Computed values

The (110) surface of MgHf2N3I in P4/mmm (11.2 Å film) was studied in DFT-PBEsol (remark: doubtful: it includes the strain energy of another functional's geometry), where its γ_surf equals 0.8 J m⁻².